Simulation summary

Task: estimate the r²SCAN result for an O atom (bonded to 2 In and 1 Ga; 3.72 Å from the defect) at interstitial H (charge +1; as a hydroxyl; nearest metals Ga at 2.3 Å, In at 2.4 Å, In at 2.6 Å, Ga at 2.7 Å and In at 2.9 Å) in non-crystalline In-Ga oxide of metal composition In:Ga = 1:2 (remark: not checked against measurements; a learned potential made the glass; without the cell's charged background, about 0.2 eV higher per unit of positive charge; with the core hole its sign may differ).
Answer: O 1s binding energy shift without final-state effects, relative to the O average in the defect-free film 0.11 eV and O 1s binding energy shift without final-state effects, relative to the same atom in the absence of the defect 0.05 eV

Task: estimate the r2SCAN+rVV10 result for initially unpassivated silver (111) surface with hydrogen adsorbed to an areal density of 27.8 atoms/nm² (surface unit cell of 0.86 nm²) (remark: a rebuilt layer, which a real surface needn't reach).
Answer: average Bader charge of added H bonded to 4 Ag, at least one of which lies more than 0.6 Å above it -0.25 e and ⟨d(H–Ag)⟩ for added H with 4-fold Ag coordination and at least one bonded Ag more than 0.6 Å above it 1.935 Å

Task: estimate the DD-PBE0 + transition-state theory with r2SCAN prefactors result for amorphous SnO₂ containing an H_i defect (156-atom supercell, sample 2) (remark: a learned potential made the glass; the activation energy is too high, to judge by measurements on In-Ga-Zn oxides).
Answer: Arrhenius activation energy of the defect diffusivity (q = +1, 100–400 °C) 1.61 eV and base-10 logarithm of the diffusivity prefactor D0 in cm²/s in the +1 charge state, 100–400 °C -0.8

Task: estimate the PBE0-D3(BJ)//ωB97X-D3(BJ) result for an intermediate of the gas-phase reaction CoCp(CO) + Si(OH)3(Si(OH)3) → Co(Si(OH)3)2Cp(CO) (triplet, with both the old and the new bonds; second reactant: a molecular model of an oxygen vacancy, which is an Si-Si bond; surface modeled: silica) (remark: not checked against measurements).
Answer: H(298 K) − ΣH(free reactants, 298 K) -21.5 kJ mol⁻¹

Task: estimate the BEEF-vdW on rev-vdW-DF2 geometries result for an ordered monolayer of the thiol C11H24S (R-SH → RS* + ½ H2, R = undecyl) on pristine (110) facet of Ta (surface density 3.72 molecules per nm², 2 in each cell) (remark: not checked against measurements).
Answer: SAM formation energy per molecule vs the unfunctionalized surface and gas-phase precursor (negative if exothermic) -3.22 eV and work function of the surface without the monolayer 5.01 eV

Q: What does r²SCAN give for an O atom (bonded to 1 In, 1 Ga and 1 Zn at 1.83 to 2.08 Å) in non-crystalline In–Ga–Zn oxide with [In]:[Ga]:[Zn] = 3:1:1 (defect-free quenched configuration #8) (remark: such values missed their lab check; a learned potential made the glass)?
A: The ¹⁷O C_Q is 4.75 MHz and the EFG asymmetry parameter η is 0.39.

Task: estimate the r²SCAN result for an In atom (neighbours O at 2.05, 2.06, 2.11 and 2.23 Å; H at 2.10 Å; nearest metal In at 3.30 Å; 2.1 Å from the defect) at an O vacancy holding two H (charge +2; as one H on metal and a hydroxyl; the missing O was bonded to 4 In; nearest metals In at 2.2 Å, In at 2.2 Å, In at 2.2 Å, In at 2.7 Å and In at 3.8 Å) in non-crystalline In-Ga oxide of metal composition In:Ga = 3:1 (remark: such values missed their lab check, which had only other elements; a learned potential made the glass).
Answer: QCC C_Q for In-115 165 MHz and EFG asymmetry parameter η 0.72

Task: estimate the r²SCAN result for interstitial Ni in RuSi in Pm-3m.
Answer: partial charge on nickel from Bader analysis -1.01 e, local magnetic moment on Ni 0 Bohr magnetons, relaxation volume 20.5 Å³, closest Ni-Si contact 2.02 Å and closest Ni-Ru contact 2.11 Å

Q: What does r²SCAN give for an O atom (bonded to 4 In; 3.13 Å from the defect) at an O vacancy holding two H (charge +2; as one H on metal and a hydroxyl; the missing O was bonded to 3 In and 1 Zn; nearest metals Zn at 1.8 Å, In at 2.2 Å, In at 2.3 Å, In at 2.8 Å and In at 3.0 Å) in non-crystalline In-Zn oxide of metal composition In:Zn = 1:1 (remark: such values missed their lab check; a learned potential made the glass)?
A: The ¹⁷O C_Q is -3.35 MHz and the EFG asymmetry parameter η is 0.56.

Task: estimate the HISS result for a Ga vacancy near the interface between HfO₂ and GaN(0001) (GaN side of interface 1, the Ga-face (0001) of GaN facing HfO₂, 3.5 Å in, 4 N neighbours) (remark: one site in one model; the defect moves or rebonds away from this site; includes a wider rearrangement of the stack; not converged with the cell's size; an unsure charge correction; the same calculation in HSE06 missed its lab check).
Answer: spacing of the (q/q−1) and (q+1/q) charge transition levels, U_eff = ε(q/q−1) − ε(q+1/q), at q = +3 1.00 eV

Task: estimate the DD-PBE0 on HSE06 geometries result for Bi on Si's site next to S on Si's site in diamond cubic Si in Fd-3m (charge 0, spin 1/2, about Cs symmetry) (remark: probably depends on the cell's size).
Answer: total spin-up minus spin-down population of the Bi atoms 0.01 electrons, total spin-up minus spin-down population of the S atoms 0.04 electrons and total spin-up minus spin-down population of the Si atoms 0.96 electrons

Task: estimate the DFT-LDA result for wurtzite Al0.75Sc0.25N with As on 8.33% of the anion sites (stress-free, one quasi-random Al36Sc12N44As4 cell, lowest unconstrained path found for polarization reversal in 48 formula units) (remark: not checked against measurements).
Answer: barrier height for polarization switching 74.1 meV per formula unit

Task: estimate the LAK with a full core hole on r2SCAN geometries result for an O atom (neighbours Ga at 1.89 Å (which has 4 O), Zn at 2.02 Å (4 O), Zn at 2.04 Å (4 O), In at 2.13 Å (5 O); 2.64 Å from the defect) at an O vacancy (charge +2; the missing O was bonded to 2 In and 2 Ga; nearest metals Ga at 2.2 Å, In at 2.4 Å, In at 2.5 Å, Ga at 3.0 Å and Ga at 3.3 Å) in non-crystalline In–Ga–Zn oxide with [In]:[Ga]:[Zn] = 2:3:1 (convolved with a 1 eV broadening function, energies calibrated on the observed peak of ZnO) (remark: such values missed their lab check; a learned potential made the glass).
Answer: O K-edge XANES onset energy at σ = 0.25 Mb 532.47 eV, center of mass of the O K-edge XAS spectrum between 528 and 548 eV 538.43 eV, O K-edge XAS peak position (1st of 2 peaks) 535.9 eV and O K-edge absorption peak energy (2nd of 2 peaks) 544.0 eV

Task: estimate the PBEsol on HSE06 geometries result for the F_O–Hᵢ complex in θ-aluminum(III) oxide in C2/m, No. 12 (charge +1, spin 1/2, on the O site with 3 Al at a mean 1.83 Å, about C1 symmetry, nucleus: O with 4 Al at 1.82 to 2.02 Å, 2.3 Å from the atom with the most spin) (remark: this charge is never the stable one).
Answer: ¹⁷O isotropic hyperfine coupling constant -16.5 MHz, anisotropic part b of the ¹⁷O hyperfine interaction (A∥ = a_iso + 2b) -3.97 MHz, oxygen-17 quadrupole coupling constant (QCC) -0.99 MHz and atomic spin population (Voronoi partitioning) 0.024 electrons

Task: estimate the GGA-PBEsol result for non-polar orthorhombic (Pbcn) HfO2 with Sn on 6.25% of the cation sites (clamped to the polar phase's (001) plane at +2% biaxial strain, in its own lowest orientation, one quasi-random Hf30Sn2O64 cell) (remark: not checked against measurements).
Answer: energy relative to the polar orthorhombic Pca2_1 film 99.3 meV per formula unit

Task: estimate the PBEsol on HSE06 geometries result for the Si_Hf–Si_Hf complex in hafnium zirconate in Pc, No. 7 (polar orthorhombic phase, Hf and Zr in alternate (001) planes, charge +1, spin 1/2, about C1 symmetry, nucleus: Si with 5 O at 1.68 to 1.81 Å, part of the defect, 1.81 Å from the atom with the most spin) (remark: a lower, rearranged state exists; the isotropic part lacks core polarization).
Answer: ²⁹Si Fermi contact term 26.4 MHz and ²⁹Si dipolar hyperfine coupling T (A∥ = a_iso + 2T) -0.38 MHz